Computed values

MgAg2SiTe4 [I-42m] | DFT-HSE06 | ΔEf -0.38 eV per atom
Ta4InSe4S4 [F-43m] | DFT-PBEsol | ΔEf -0.90 eV per atom
CoPtZn2 [Fm-3m] | DFT-r2SCAN | ΔEf -0.24 eV per atom
CaScPt2Al [I-4m2] | rev-vdW-DF2 (remark: doubtful: it includes the strain energy of another functional's geometry) | ΔEf -1.04 eV per atom